{"compound": "AlB2-type ScB2", "space_group": "P6/mmm", "system": "Se substituting for B, 1 in 16", "method": "r²SCAN", "substitutional energy [eV]": 1.88}
{"compound": "tetragonal Al8Cr", "space_group": "I4/mmm", "system": "(001) face, 7.8 Å film", "method": "HSE06", "work function [eV]": 4.41}
{"compound": "tetragonal AlGaSrSe4", "space_group": "P4/nbm", "system": "(101) face, 7.2 Å film", "method": "HSE12", "ionization energy [eV]": 6.49}
{"compound": "VP4", "space_group": "C2/m", "system": "(001) surface, 14.6 Å film", "method": "PBEsol", "surface energy per unit area [J/m2]": 1.55}